First-principles data

low quartz (SiO$_2$), Fe interstitial defect (Fe$_{i}$), charge +1, spin 3/2, about C2 symmetry, nucleus: Si with 4 O at 1.59 to 1.65 Å, 2.73 Å from the atom with the most spin
functional: DD-PBE0 on HSE06 geometries
net spin on the atom (in its Voronoi cell): -0.001 electrons

θ-CuAl$_2$ [I4/mcm], Zr-for-Cu substitution (Zr$_{Cu}$)
functional: GGA-PBEsol
remark: not checked against measurements
change in formation energy at a hydrostatic volume change of -1.5%: 195 meV
change in formation energy at a hydrostatic volume change of +1.5%: -188 meV
change in formation energy at -2% biaxial strain in the (001) plane: 55 meV
change in formation energy at +2% biaxial strain in the (001) plane: -44 meV
change in formation energy at -1% strain under uniaxial stress along [100]: 4 meV
change in formation energy at +1% strain under uniaxial stress along [100]: -5 meV

supported Au_4 cluster on a single layer of MoS$_2$, putative global minimum, unreacted with the surface
functional: GGA-PBEsol
remark: the same calculation in r2SCAN+rVV10 missed its lab check
binding energy per atom against isolated adatoms (positive if bound): 1.34 eV
energy to detach one atom as an isolated adatom: 2.04 eV
energy per atom relative to the bulk metal: 1.40 eV
binding energy per atom against free atoms (positive if bound): 2.33 eV
energy to split into adsorbed clusters of 2 and 2 atoms: 1.27 eV

monoclinic ordered Hf$_{0.5}$Zr$_{0.5}$O$_2$ [Pc], Y–H defect pair (Y$_{Zr}$–H$_{i}$), polar orthorhombic phase, Hf and Zr in alternate (001) planes, charge 0, C1 symmetry, local vibrational mode: the 2nd highest of 3, a bend or wag of H across its bond to O
functional: RPBE at r²SCAN's lattice
harmonic wavenumber: 938 cm-1

8-cation-layer unsupported (110) slab of polar Pmn2_1 HfO$_2$, hkl relative to a 3.4 Å × 5.1 Å × 3.8 Å cell, unpassivated
functional: r²SCAN+rVV10
remark: not checked against measurements
surface stress along the cell's 7.23 Å edge (positive if tensile): 5.08 N/m
surface stress perpendicular to the cell's 7.23 Å edge (positive if tensile): 4.34 N/m
magnitude of the shear surface stress along the cell's 7.23 Å edge: 0.71 N/m

the gas-phase dissociation APTES⁺ → CH3CH2OSi(OCH2CH3)CH2CH2CH2NH2 + OEt⁺ (rearranged), parent molecule: (3-aminopropyl)triethoxysilane
functional: ωB97M-V//ωB97X-D3(BJ)
remark: not checked against measurements
dissociation energy at 0 K: 3.59 eV

OH/NH-covered β-Si$_3$N$_4$(0001), with 6.0 OH nm⁻² and 6.0 NH nm⁻², bis(ethylcyclopentadienyl)ruthenium adsorbed on a full inhibitor layer of bis(dimethylamino)dimethylsilane (bound by SiMe2(NMe2)2 + H* → SiC4H12N* + C2H7N; 2.0 per nm²), 1.50 nm² of surface per supercell
functional: transition-state theory on r²SCAN+rVV10
remark: not checked against measurements; the slab has a lower form; with estimated vibrations
log10 of the rate constant of molecular desorption in s⁻¹ (150 °C): 12.6

the gas-phase dissociative electron attachment e⁻ + BMe2(OCH2CF3) → BMe(OCH2CF3)⁻ + CH3
functional: ωB97M-V//ωB97X-D3(BJ)
remark: not checked against measurements
thermochemical threshold energy at 0 K: 3.89 eV

gaseous Rh(Me-amd)(cod), name: (1,5-cyclooctadiene)(N,N'-dimethylacetamidinato)rhodium
functional: PBE0-D3(BJ)//ωB97X-D3(BJ)
remark: not checked against measurements; the ion is at best metastable
adiabatic electron affinity: -0.30 eV
anion vertical detachment energy: 0.56 eV

reaction Ta((CH3)3CNH)(NH3)* → Ta((CH3)3CN)(NH3)* + H* on N-terminated ε-TaN(10-11)
functional: rev-vdW-DF2
remark: this method missed its lab check; the barrier may be too low, as DFT didn't follow the whole path
activation barrier from the adsorbed reactant: 0.75 eV

the gas-phase reaction SiF2 → SiF + F
functional: CCSD(T)//PBE0-D3(BJ)
bond dissociation enthalpy at 298 K: 640.8 kJ/mol

amorphous InGaZnO4 (cooled at 3 K/ps), O atom (of those within 4 Å) whose 1s level changes most at an O vacancy holding one H (charge -1; with two electrons trapped on metals)
functional: HSE06 ΔSCF on r²SCAN geometries
remark: not checked against measurements; a learned potential made the glass; some sites may ionize in a larger cell; some sites include a lasting rearrangement of the glass; most sites are probably less stable than at charge +1
scatter (1σ) of the core-level O 1s binding-energy shift (over 19 sites): 0.43 eV

Al [Fm-3m], cleavage through a sheet of Cr on Al sites in the (111) plane, 3.63 Cr per nm² or 1 per 4 primitive cells of the plane, neutral cell, cut between atomic planes 2.30 Å apart
functional: r²SCAN+rVV10 on r²SCAN geometries
remark: not checked against measurements
relaxed work of separation (both faces together): 2.31 J/m²

amorphous MoO$_3$ with 4.1 × 10¹⁴ OH/cm² (model of Mo native oxide), reaction Mo(cht)(CO)3 → Mo(cht)(CO)2* + CO (Mo(cht)(CO)3 = tricarbonyl(cycloheptatriene)molybdenum), 1.46 nm² of surface per supercell
functional: r²SCAN+rVV10
remark: this method missed its lab check on barriers; an electron probably moves on adsorption; from a constrained structure, not a true saddle; one patch of a glass that a learned potential made
activation barrier (from the adsorbed state): 0.44 eV

hexagonal La$_2$O$_3$, Al–vacancy defect pair (Al$_{La}$–Vac$_{La}$), lowest-energy configuration for each charge state
functional: HSE06 hybrid DFT
remark: not checked against measurements
slope of the formation energy with tensile biaxial strain in the (001) plane (charge -3, Fermi level at the valence band top): 121 meV/%
slope of the formation energy with tensile strain under uniaxial stress along [100] (charge -3, Fermi level at the valence band top, minimum over orientations): -1 meV/%
slope of the formation energy with tensile strain under uniaxial stress along [100] (charge -3, Fermi level at the valence band top, maximum over orientations): 31 meV/%

hexagonal Zr-Pt compound Zr$_5$Pt$_3$ [P6$_3$/mcm], geometry optimized at the r²SCAN level
functional: LAK + Boltzmann transport with a constant mean free path
remark: the same calculation in r2SCAN missed its lab check; may not be converged; so anisotropic that a polycrystal's value can lie far from the mean
apparent carrier density from the size of the mean Hall coefficient at 295 K: 1.77 ×10²² cm⁻³
Hall mobility at 295 K per nm of mean free path: 1.70 cm²/(V s)

gas-phase dissociative electron attachment e⁻ + nHexNH2 → CH3CH2CH2CH2CH2CH2 + NH2⁻, parent molecule: hexylamine
functional: PBE0-D3(BJ)//ωB97X-D3(BJ)
remark: not checked against measurements
thermochemical threshold energy at 0 K: 2.97 eV

SiCl3 adsorbed on Si-terminated hexagonal MoSi2(10-11)
functional: RPBE//rev-vdW-DF2
remark: the same calculation in rev-vdW-DF2 missed its lab check
formation energy (against HCl(g), SiH4(g) and H2(g)): -1.99 eV

single Ta atom on freestanding 1H-MoTe$_2$ monolayer with one Te vacancy in the top Te layer, adsorbed from above
functional: r²SCAN+rVV10
Bader charge of Ta: 0.72 e
Hirshfeld moment of Ta: 0.07 μB
net spin moment: 1 μB
shortest Ta-Mo distance: 2.55 Å

bare m-ZrO$_2$($\bar{1}$11) surface, surface Zr atom (bonded to 6 O, and to Cl of the adsorbate; 1.3 Å below the adsorbate-free surface's top heavy atom; one of 4 alike) beside reacted SiHCl3 (split into Cl2HSi (on O and Zr) and Cl (on Zr)), adsorbed at a surface density of 0.75 × 10¹⁴ per cm²
functional: r²SCAN ΔSCF on r²SCAN+rVV10 geometries
remark: its lab check passed, but had no case like this; its calibration, in a metal, may not carry over; other products may be lower; less sure for a transition metal in a compound
core-level Zr 3d5/2 binding energy (from the vacuum level of the adsorbate-free surface, calibrated to one measured line): 186.82 eV

gas-phase dissociation Mo(O)Et → MoEt + O
functional: B2GP-PLYP-D3(BJ)//ωB97X-D3(BJ)
remark: not checked against measurements
bond dissociation energy at 0 K: 6.28 eV

Mo5Si3 [I4/mcm], Mo vacancy
functional: r²SCAN + transition-state theory with r²SCAN vibrations
remark: this method missed its lab check on diffusion in compounds
log10 of the defect's own diffusion coefficient in cm²/s at 300 °C (along c): -19.6

SiHF$_2$* ⟶ SiHF* + F* at the Si-terminated (011) facet of PtSi (lattice constants b < a < c)
functional: RPBE//rev-vdW-DF2
remark: not checked against measurements
reaction energy (each species adsorbed separately): -0.08 eV

Ca-doped tetragonal (P42/nmc) HfO$_2$ with Ca on 3.12% of cation sites and compensating vacancies on 1.56% of O sites, epitaxially strained to the (111) plane of the polar phase at +2% biaxial strain, in its own lowest-energy orientation, single Hf$_{31}$CaO$_{63}$ SQS
functional: HSE06 on r²SCAN+rVV10 geometries
remark: not checked against measurements; the tetragonal cell is distorted, and is tetragonal only on average
highest filled level relative to the polar Pca21 film's (aligned at the anions): 0.02 eV
lowest empty level relative to the polar Pca21 film's (aligned at the anions): 0.54 eV